Calculated properties

Q: What does SevenNet-0 (machine-learned potential) give for S substituting for Cl in LuBi2O4Cl [P4/mmm] (1 in 4)?
A: The energy of substitution is 2.3 eV.

Q: What does MACE-MPA-0 (machine-learned potential) give for PtCoFe [Imm2, No. 44]?
A: The bulk modulus is 202 GPa.